Within HISS + transition-state theory with r2SCAN prefactors, interstitial H in amorphous InGaZnO4 (cooled at 270 K/ps) (168-atom sample no. 8) (remark: a learned potential made the glass; the activation energy is too high, to judge by measurements; the highest saddle's energy is only estimated) is found to have an activation energy for defect diffusion (charge +1, 100–400 °C) of 1.24 eV and a log₁₀(D₀ / cm² s⁻¹) for charge state +1, 100–400 °C of -0.9.